Simulation summary

Within rev-vdW-DF2, atomic S on the Ni/Si-terminated NiSi(111) surface (axes b < a < c, 1.3 S atoms/nm², most stable site) is found to have a largest shift in a host atom's position of 0.59 angstrom and an E_strain(host) of 0.43 eV.
Within binary-encounter-Bethe (BEB) theory on Hartree-Fock orbitals with an ωB97M-V threshold, gaseous tBuNHNH2 (name: tert-butylhydrazine) (remark: not checked against measurements) is found to have a total electron-impact ionization cross section at 10 eV of 0.143 Å², a total electron-impact ionization cross section at 12 eV of 0.505 Å², a total electron-impact ionization cross section at 15 eV of 1.69 Å², a total electron-impact ionization cross section at 20 eV of 4.88 Å², a total electron-impact ionization cross section at 30 eV of 9.93 Å² and a total electron-impact ionization cross section at 50 eV of 14.4 Å².
Interstitial Pt in wurtzite ZnO [P63mc] was studied in r²SCAN with HSE06 band edges (remark: a lower state may be missing; spin-orbit coupling matters here, and is left out; less sure for a partly filled d or f shell; an unsure finite-size correction; the host's gap may be too narrow), where its (+4/+2) thermodynamic transition level above the valence band edge equals 0.53 eV and its (+4/+2) thermodynamic transition level below the conduction band edge equals 2.01 eV.
the reaction 4 Cu(s) + O2(g) → 2 Cu2O(s) was studied in rev-vdW-DF2 (remark: not checked against measurements), where its electronic contribution to the reaction energy equals -2.82 eV, its reaction free energy at 200 °C with each gas at 1 bar equals -2.08 eV, its reaction free energy at 300 °C with each gas at 1 bar equals -1.93 eV and its reaction free energy at 400 °C with each gas at 1 bar equals -1.79 eV.
a single gas-phase pair of neutral Al and Ca atoms (lowest-energy spin-unrestricted solution found) was studied in scalar-relativistic ωB97M-V (remark: unlike r2SCAN's), where its N↑ − N↓ at 1.1 Å separation equals 1 and its N↑ − N↓ at 2.6 Å separation equals 1.
Ti in place of one Ni atom in the top plane of the ferromagnetic Ni(100) surface was studied in rev-vdW-DF2 (remark: this method missed its lab check on pure metals), where its E_sub (Ti from Ti(s), Ni to FM Ni(s)) equals -1.56 eV and its ΔE_seg (this site minus the equivalent site at 5.2 Å depth) equals 0.02 eV.
substitutional Se at the W site in a freestanding 2H-WSe₂ monolayer under a tensile biaxial strain of 4% was studied in r²SCAN+rVV10 (remark: such values missed their lab check), where its (+1/0) thermodynamic transition level above the valence band edge equals -0.14 eV, its (+1/0) thermodynamic transition level below the conduction band edge equals 1.25 eV, its Fermi-level position of the +1/0 charge-state transition, with the vacuum level as zero equals -5.54 eV, its (0/−1) thermodynamic transition level above the valence band edge equals 1.13 eV, its (0/−1) thermodynamic transition level below the conduction band edge equals -0.01 eV and its Fermi-level position of the 0/-1 charge-state transition, with the vacuum level as zero equals -4.28 eV.
A Ge dopant on a Zr site (GeZr) in ferroelectric orthorhombic ZrO₂ was studied in hybrid DFT (HSE06) (remark: the host's gap may be too narrow), where its (0/−2) thermodynamic transition level above the valence band edge equals 3.85 eV and its (0/−2) thermodynamic transition level below the conduction band edge equals 1.68 eV.
the reactant complex of the gas-phase addition MoO2(acac)2 + HCl → MoO(acac)2(OH)Cl (singlet; acac: acetylacetonate) was studied in ωB97X-D3(BJ), where its ΔS with respect to the free reactants at 298 K and 1 bar equals -129.8 J/(mol K) and its total Hirshfeld charge of the reactant 1 fragment equals 0.06 e.
Within LAK on r²SCAN geometries, an O atom (bonded to 2 Ga and 2 Zn; 3.84 Å from the defect) at an O vacancy holding one H (charge +1; as H on metal; the missing O was bonded to 2 In, 1 Ga and 1 Zn; nearest metals In at 2.1 Å, In at 2.2 Å, Ga at 2.2 Å, Zn at 2.6 Å and Zn at 3.6 Å) in amorphous In-Ga-Zn oxide (In:Ga:Zn = 1:3:2) (remark: such values missed their lab check; a learned potential made the glass) is found to have an electric quadrupole coupling constant C_Q of the O-17 nucleus of -2.73 MHz.
Within PBEsol on HSE06 geometries, a Ta dopant on a Hf site (TaHf) in monoclinic HfO₂ (charge -1, spin 1, about C1 symmetry, nucleus: O with 3 Hf at 2.12 to 2.21 Å and 1 Ta at 2.24 Å, 2.24 Å from the atom with the most spin) is found to have a ¹⁷O Fermi contact term of 1.95 MHz, a ¹⁷O anisotropic HFCC A_aniso (A∥ = A_iso + 2A_aniso) of 1.04 MHz, an electric quadrupole interaction constant eQV_zz/h of O-17 of -1.34 MHz and an atomic spin population (Voronoi partitioning) of 0.053 electrons.
the gas-phase dissociation CH2=CMeCOOMe⁻ → CH3C(CH2)CO⁻ + OCH3 (parent molecule: methyl methacrylate) was studied in ωB97M-V//ωB97X-D3(BJ) (remark: not checked against measurements; a ground state's spin is unsure; the ion is at best metastable), where its ΔE_diss(0 K) equals 3.51 eV.
A Ga atom (bonded to 5 O; 3.82 Å from the defect) at interstitial H (charge +1; as a hydroxyl; nearest metals Ga at 2.3 Å, Zn at 2.4 Å, Zn at 2.5 Å, Ga at 2.6 Å and Zn at 3.2 Å) in amorphous InGaZnO₄ generated with a cooling rate of 3 K/ps was studied in HSE06 on r²SCAN geometries (remark: such values missed their lab check; a learned potential made the glass), where its quadrupole interaction constant C_Q of the ⁷¹Ga nucleus equals -7.0 MHz.
An O atom (bonded to 2 In and 1 Ga; to 3 In and 1 Ga without the defect; 1.75 Å from the defect) at an O vacancy (charge +2; the missing O was bonded to 1 In and 2 Ga; nearest metals Ga at 2.2 Å, In at 2.3 Å, Ga at 2.4 Å, Ga at 3.4 Å and Zn at 3.5 Å) in amorphous In-Ga-Zn oxide (In:Ga:Zn = 2:3:1) was studied in DFT (r2SCAN) (remark: such values missed their lab check; a learned potential made the glass), where its electric quadrupole coupling constant C_Q of the O-17 nucleus equals 5.23 MHz and its electric-field-gradient (EFG) asymmetry η equals 0.72.
the gas-phase dissociative electron attachment e⁻ + SiHFBr2 → SiFBr2 + H⁻ was studied in ωB97M-V//ωB97X-D3(BJ) (remark: not checked against measurements), where its thermodynamic threshold (T = 0 K) equals 3.14 eV.
A Si atom (bonded to 1 O at 1.65 Å and 3 Si at 2.34 to 2.38 Å; 5.0 Å from the defect's centre; 2.3 Å into the Si from the interface) at interstitial H (charge 0; spin moment 1 μB; 0.4 Å into the Si from the interface) in a stack of Si4O5N2 on Si(001) was studied in PBEsol ΔSCF on HSE06 geometries (remark: atoms' shifts narrowly missed their lab check; one small model of the interface; the mean of any spin-split line; the frozen core made Si's shifts 12% too large in test molecules), where its ΔEB(Si 2p) relative to the same atom in the defect-free system equals -0.02 eV.